First-principles data

| Formula | Space group | System | Theory | Remark | Result |
|---|---|---|---|---|---|
| non-crystalline In–Ga–Zn oxide with [In]:[Ga]:[Zn] = 2:3:1 | - | Zn atom (with a share of the trapped electrons; neighbours O at 1.89, 1.95 and 2.11 Å; nearest metal Ga at 2.45 Å; 1.95 Å from the defect) at an O vacancy (charge 0; the missing O was bonded to 1 In, 1 Ga and 2 Zn; nearest metals Ga at 1.3 Å, Zn at 1.8 Å, Zn at 1.9 Å, In at 2.4 Å and In at 3.3 Å) | r²SCAN | a learned potential made the glass | gain ΔN<sub>s</sub> in sphere-integrated s-state occupation, referenced to the same atom in the defect-free system 0.08 |
| transition state of the gas-phase ligand exchange Cu(dmap)2 + Al(CH3)2Cl → Cu(dmap)Cl + Al(dmap)(CH3)2 | - | doublet path; dmap: 1-dimethylamino-2-propoxide | ωB97X-D3(BJ) | - | incipient Al–O bond distance 1.80 Å; Mayer bond order between the bond-forming Al and O atoms 0.70 |
| HfO<sub>2</sub> (polar orthorhombic, No. 29) doped with Y and W on 6.25% and 3.12% of the cation sites respectively | - | fully relaxed at zero stress, one Hf<sub>29</sub>Y<sub>2</sub>WO<sub>64</sub> special quasirandom structure, uniform switching path that exchanges the polar and spacer layers | r²SCAN+rVV10 | not checked against measurements | energy of the switched state referenced to the as-built state, dopants staying on the same sites 0.8 meV per formula unit; ferroelectric polarization P<sub>s</sub> along c, half of the total reversal 2P_s 53.4 μC/cm2 |
| (110) face of In<sub>0.5</sub>Ga<sub>0.5</sub>As with no adsorbed species | - | recoil ejection of In from the surface, PKA: In, 3 In-As bonds to the surface, depth 0.71 Å below the highest atom, polar angle 50° from the outward normal, random unblocked azimuth, 1.46 nm² cell, 0 K | r²SCAN molecular dynamics | not checked against measurements; may be off, as the trajectory didn't conserve energy well; it passes close to another atom; a weaker kick sends it skimming sideways, and might free it in the end | energy threshold for recoil-induced ejection (E<sub>thr</sub>) 9.45 eV; E<sub>th</sub>(recoil)/E<sub>removal</sub>(frozen atoms) 1.78 |
| polar Pca2₁ phase of Hf<sub>0.5</sub>Zr<sub>0.5</sub>O<sub>2</sub> with 6.25 cat.% Mg and compensating vacancies on 3.12% of O sites | - | film constrained in plane to the (001) net of the polar phase, biaxially strained by 0%, own lowest-energy orientation, alloy modeled by one Hf<sub>15</sub>Zr<sub>15</sub>Mg<sub>2</sub>O<sub>62</sub> SQS | r²SCAN | not checked against measurements | shortest pseudocubic lattice parameter 5.056 Å; intermediate edge length of the pseudocubic cell 5.091 Å; longest pseudocubic lattice parameter 5.236 Å |
| amorphous silicon oxycarbide with 9% C and no H (modelled as Si42C10O64) | - | reaction Si-O + HBr → Si-Br + H-O of one molecule with one Si-O bond, at one 1.63 Å bond picked as typical, with the attacked Si bonded to 4 O, and the leaving O to 2 Si at an angle of 134° to the bond | r²SCAN+rVV10 | this method missed its lab check on reaction energies; the glass is a bond-switching model; the attacked bond doesn't fully break | reaction Gibbs energy at 25 °C and 1 bar partial pressure of each gas 1.91 eV; reaction Gibbs energy at 400 °C and 1 bar partial pressure of each gas 2.50 eV; reaction Gibbs energy at 900 °C and 1 bar partial pressure of each gas 3.25 eV |
| OH-terminated α-cristobalite SiO<sub>2</sub>(101) with 4.9 single Si-OH groups per nm² | - | band of the antisymmetric deformation of CH3 bonded to N (8 modes per cell) at the reacting site after the step O-SiMe3* + SiH(NMe2)3 → O-SiH(NMe2)2* + SiMe3(NMe2) (earlier: SiMe3(NMe2) binds at O-H and loses NMe2 as HNMe2), cell area 1.6 nm² | r²SCAN+rVV10 | not checked against measurements; the product may have lower forms | infrared intensity I<sub>⊥</sub> (per cell, field perpendicular to the surface plane) 22 km/mol |
| (0001)-oriented α-Al<sub>2</sub>O<sub>3</sub> with a bare surface | - | band of the torsion of CH3 bonded to Si (mixed with the motion of the slab's own bonds; the higher in wavenumber of 2 such; one mode per cell) at the reacting site after the step SiMe3Cl → SiMe3* + Cl*, cell area 1.4 nm² | PBEsol | such values missed their lab check in r2SCAN+rVV10; other bonds also changed, which the equation doesn't show; the product may have lower forms; less sure, as it couples to atoms that were held | harmonic frequency ω 387 cm-1 |
| the gas-phase protolysis MoO2(acac)2 + CH3OH → MoO2(CH3O)(acac) + Hacac | - | Hacac: acetylacetone (enol), acac: acetylacetonate | PBE0-D3(BJ)//ωB97X-D3(BJ) | the same calculation in ωB97M-V missed its lab check on activation energies; the saddle lies below the separated products | activation enthalpy at 298 K relative to the separated reactants on the singlet surface -19.0 kJ/mol |
| oxidative addition of SiH<sub>2</sub>Cl<sub>2</sub> to Rh(acac)(cod) in the gas phase, giving Rh(SiH<sub>2</sub>Cl)(acac)(cod)Cl | - | acac: acetylacetonate, cod: 1,5-cyclooctadiene | PW6B95-D3(BJ)//ωB97X-D3(BJ) | the same calculation in ωB97M-V missed its lab check on activation energies; a lower saddle may exist | activation enthalpy at 298 K relative to the separated reactants on the singlet surface 56.1 kJ/mol |
| h-boron nitride | P6<sub>3</sub>/mmc, hexagonal | Si–vacancy defect pair (Si<sub>B</sub>–V<sub>N</sub>), at the measured lattice, charge +1, spin 1/2, about C2 symmetry, nucleus: B with 3 N at 1.44 to 1.47 Å, 2.45 Å from the atom with the most spin, mean of 2 alike | r²SCAN on HSE06 geometries | - | nuclear quadrupole coupling constant of ¹¹B 3.65 MHz; Voronoi spin population of the atom 0.006 electrons |
| ordered Ga<sub>0.75</sub>Al<sub>0.25</sub>P | P-43m, cubic | Cu replacing Ga (Cu<sub>Ga</sub>), ordered alloy | r²SCAN | this charge state isn't settled | copper Bader net charge at a total defect charge of 0 0.38 e |
| an O vacancy with added H near the interface of amorphous HfO2 on amorphous SiO2 (model 2) | - | 1.0 Å into the amorphous HfO2 from interface 1 | HSE06 | one site in one model; shallow levels aren't counted; the passivant doesn't stay bonded at the defect; a nearby site is lower; a lower state of another sort isn't counted; its depth differs with its charge | equilibrium charge state for E<sub>F</sub> = E<sub>VBM</sub> of a-HfO<sub>2</sub> 3 e; stable charge q with the Fermi energy at the amorphous HfO<sub>2</sub> conduction-band edge 1 e |
| SiOCN (amorphous, 11 at% H, model formula Si<sub>40</sub>O<sub>40</sub>N<sub>18</sub>C<sub>10</sub>H<sub>14</sub>) | - | reaction Si-C + HBr → Si-Br + H-C of one molecule with one Si-C bond, at one 1.86 Å bond picked as typical, with the attacked Si bonded to 2 O, 1 N and 1 C, and the leaving C to 2 H and 2 Si at angles of 109°, 110° and 112° to the bond, before the molecule comes | r²SCAN+rVV10 | the glass is a bond-switching model | Bader charge on the attacked Si atom 3.12 e; Bader charge on the leaving C atom -1.48 e |
| the aqueous cleavage of the Hf-O bond of Hf(OH)3-OTi(OH)3 (a cluster model of doped or mixed HfO2) by HCl | - | 3 further explicit waters, etchant at 1 mol/L, its parts already together, a path on which the metal first binds the new group | r²SCAN-D4/SMD//B3LYP-D4 | this method missed its lab check; the metal has fewer neighbors than in many solids, so may react far more easily than its film; the metal may hold too few waters; ωB97M-V's barriers on metals are below measured ones; forms with a further bridge, which can be much lower, were left out | Gibbs energy of activation at 25 °C taken as the largest increase from the reactants or any preceding minimum 64.8 kJ/mol; log10 k (Eyring, per bond, k in s⁻¹, 25 °C, 1 M preassociated etchant) 1.4 |
| indium monophosphide | - | N–vacancy defect pair (N<sub>P</sub>–V<sub>P</sub>), charge 0, spin 1/2, about C1 symmetry, nucleus: In with 3 P at 2.58 to 2.66 Å and 1 In at 3.24 Å, 4.24 Å from the atom with the most spin | PBEsol on HSE06 geometries | this charge is never the stable one | Voronoi spin population of the atom 0.061 electrons |
| H interstitial in amorphous In-W-O (In:W = 14:1) | - | site-averaged, Fermi level at the conduction band minimum (n-type limit), ½H<sub>2</sub> reference | DD-PBE0 | a learned potential made the glass; not checked against measurements; single trapped electrons weren't searched, and may be lower in hybrids | energy of formation for charge state +1 -0.75 eV; formation energy in charge state -1 (hydride configurations only for charge -1) 1.04 eV |
| zinc blende GaN with Zn on 4.17% of the cation sites and Sn on 4.17% of the cation sites | - | stress-free, one quasi-random Ga44Zn2Sn2N48 cell | r²SCAN | the same calculation in HSE06 missed its lab check | computed band gap (counting any defect levels) 1.3 eV |
| CH<sub>2</sub>CH<sub>2</sub>I on CO-precovered Ir(111) (7.8 CO/nm²) | - | surface cell area 1.03 nm² | rev-vdW-DF2 | this method missed its lab check on clean surfaces; the layer rearranges into a higher form than its reference, and a lower one may exist | ΔE<sub>form</sub> with CH<sub>4</sub>, HI and H<sub>2</sub> gases as the energy reference 1.42 eV; ΔΔE_ads vs. clean surface (positive = weaker binding) 1.01 eV |
| In-Zn-O in the amorphous phase (In:Zn at. ratio 5:1) | - | O atom (bonded to 3 In; 3.54 Å from the defect) at an O vacancy (charge +2; the missing O was bonded to 4 In; nearest metals In at 2.3 Å, In at 2.7 Å, In at 2.7 Å, In at 2.8 Å and In at 3.4 Å) | r²SCAN | not checked against measurements; a learned potential made the glass; without the cell's charged background, about 0.2 eV higher per unit of positive charge; with the core hole its sign may differ | initial-state oxygen 1s core-electron binding energy minus its mean value in the film without defects 0.37 eV; initial-state O 1s core-level binding energy shift relative to the same atom in the defect-free structure 0.40 eV |
| amorphous Ga-Zn oxide (Ga:Zn = 1:1) | - | Ga atom (bonded to 4 O; 3.56 Å from the defect) at an O vacancy (charge 0; the missing O was bonded to 2 Ga and 1 Zn; nearest metals Ga at 1.4 Å, Zn at 1.9 Å, Ga at 2.0 Å, Ga at 3.3 Å and Ga at 3.4 Å) | LAK on r²SCAN geometries | such values missed their lab check; a learned potential made the glass; the sign means little, as η is near 1 | nuclear quadrupole coupling constant C_Q of ⁷¹Ga 14.4 MHz |
| nickel monoaluminide | Pm-3m, cubic | random substitution of aluminum by gallium, 6.1 defects per 100 lattice sites, i.e. 12% of the Al sublattice, static lattice, directionally averaged | LDA + Kubo-Greenwood on PBEsol geometries | the extrapolation to zero broadening is over 20% unsure; unreliable and perhaps mostly an artifact, as the method gives even the perfect crystal a sizable resistivity | residual electrical resistivity 0.86 μΩ·cm; specific residual resistivity of the defects ρ<sub>0</sub>/c 0.14 μΩ cm per % of sites |
| monoclinic hafnium(IV) oxide | P2<sub>1</sub>/c, monoclinic | C–vacancy defect pair (C<sub>O</sub>–V<sub>O</sub>), 4-fold Hf-coordinated O site (mean distance 2.20 Å) and 3-fold Hf-coordinated O site (mean distance 2.08 Å), total magnetic moment 1 μB for q = -1 and 0 μB for q = -2, metastable configuration for q = -2 | r²SCAN | - | ΔQ (-1/-2) 3.21 amu^½ Å; ΔR<sub>max</sub> between charge states -1 and -2 0.14 Å |
| N<sub>2</sub>* on Si/Ti-terminated Ti<sub>5</sub>Si<sub>3</sub>(0001) | - | - | detailed balance with unit sticking on RPBE//rev-vdW-DF2 | the same calculation in rev-vdW-DF2 missed its lab check on binding energies; the program warned about an electronic state | log10 of the thermal desorption rate constant k<sub>des</sub> in s⁻¹ at 200 °C 1.0; log10 of the thermal desorption rate constant k<sub>des</sub> in s⁻¹ at 300 °C 3.7; log10 of the thermal desorption rate constant k<sub>des</sub> in s⁻¹ at 400 °C 5.6 |
| H-capped Si(110) (every first-layer Si bearing a single H) | - | ordered monolayer of the alkyne C10H18 (Si-H* + R-C≡CH → Si-CH=CHR*, R = octyl), 3.19 × 10¹⁴ molecules/cm², 2 per cell | optB88-vdW on rev-vdW-DF2 geometries | this kind of calculation missed its lab check; such changes were mostly too negative | work function change upon coating (vacuum level shift, no band bending) -0.75 eV |
| c-C(CH<sub>2</sub>CH<sub>2</sub>)CHCHCHCH on RuAl(110) with mixed Al/Ru termination | - | - | rev-vdW-DF2 | this method missed its lab check | ΔE<sub>form</sub> (ref. CH<sub>4</sub>(g) and H<sub>2</sub>(g)) 5.60 eV |
| In-Zn-O in the amorphous phase (In:Zn at. ratio 1:3) | - | O atom (bonded to 1 In and 3 Zn; 3.52 Å from the defect) at an O vacancy with one H 3.5 Å away (charge -1; as H on metal; the missing O was bonded to 1 In and 3 Zn; the metals nearest to the vacant site are Zn at 1.5 Å, Zn at 2.0 Å, Zn at 2.1 Å, In at 2.1 Å and In at 3.5 Å) | r²SCAN | not checked against measurements; a learned potential made the glass; it may ionize in a larger cell; metals trap two of the electrons, and in HSE06 such forms are almost never as stable as charge +1; without the cell's charged background, about 0.2 eV higher per unit of positive charge; with the core hole its sign may differ | initial-state oxygen 1s core-electron binding energy minus its mean value in the film without defects -0.14 eV; initial-state O 1s core-level binding energy shift relative to the same atom in the defect-free structure -0.05 eV |
| adsorbed Ni atom on free-standing monolayer 2H-MoS<sub>2</sub> under 2% biaxial compressive strain | - | - | r²SCAN+rVV10 | not checked against measurements | formation energy for charge state q = 0, with μ_Ni from face-centered cubic Ni 1.66 eV |
| In-Zn-O in the amorphous phase (In:Zn at. ratio 2:1) | - | O atom (bonded to 1 In and 3 Zn at 1.96 to 2.08 Å), undefected host, quenched structure no. 8 | HSE06 on r²SCAN geometries | such values missed their lab check; a learned potential made the glass | oxygen-17 quadrupolar coupling C_Q -1.91 MHz |
| Cr monomer on monolayer MoSe<sub>2</sub> | - | - | rev-vdW-DF2 | the same calculation in r2SCAN+rVV10 missed its lab check on metal adatoms; a closer site of lower spin may have been missed | adsorption energy relative to the free atom (negative = bound) -1.143 eV |
| Si-doped AlAs (F-43m, 6.8×10²⁰ cm⁻³, 3.12% of Al sites substituted) | - | regularly spaced neutral dopants, constrained to the pristine r2SCAN cell, no SO coupling | HSE06 on r²SCAN geometries | not checked against measurements | number of conduction electrons per impurity atom 1; computed band gap E<sub>g</sub> of the undoped host 2.086 eV |
| P_Ti substitutional defect in amorphous TiB<sub>2</sub> | - | mean across local environments, one per site | PBEsol on r²SCAN geometries | not checked against measurements; a learned potential made the glass; some hops differ from the host atom's; only 2 sites gave a value; sites were chosen for an easy hop of the host's atom | energy gained on bringing a Ti vacancy from far away to a neighbouring site 0.13 eV |